Computed values

crystal, system, method, remark, result
H-covered Si(110) with one adatom bound to each topmost Si, "etch step (*Si)(*SiH)2SiH + CF3(g) → (*Si)(*SiH)2Si• + CHF3(g) (CF3• taking H), 1.25 nm² surface cell", HSE06-D3(BJ)//r²SCAN+rVV10 with a ωB97M-V cluster correction, r2SCAN+rVV10 missed its lab check on barriers; semilocal DFT tends to lower or remove radicals' barriers, activation barrier relative to the adsorbed reactants 0.13 eV; transition state energy E_TS referenced to the free reactants -0.01 eV; reverse barrier height measured from the adsorbed product state 1.40 eV; overall activation barrier including desorption (largest uphill energy difference from any state to a later one) 0.13 eV
amorphous SiO2 with a surface OH concentration of 4.1 × 10¹⁴ cm⁻², "etch step (*O)SiF3 + H2O(g) → *OH + SiF3(OH)(g) (H2O breaking the last Si-O back bond; once the site has reacted with 2 HF), initial Si site coordination: 3 F at 1.56/1.57/1.57 Å + 1 O at 1.60 Å, A_cell = 1.45 nm²", HSE06-D3(BJ)//r²SCAN+rVV10, "r2SCAN+rVV10 missed its lab check on barriers; one patch of a glass that a learned potential made; one site of one small amorphous model; the surface is metastable, as it has a lower form", "activation barrier relative to the adsorbed state 1.16 eV; apparent activation barrier relative to the separated reactants 0.66 eV; E_a,rev (from the adsorbed products) 1.00 eV"